At the DFT-r2SCAN level, the anti-phase boundary on the (110) plane in silicon carbide (F-43m) (after lateral rigid-body translation from the ideal structure, 2% in-plane biaxial tensile strain) shows a normal displacement across the fault (positive for expansion) of 0.082 Å.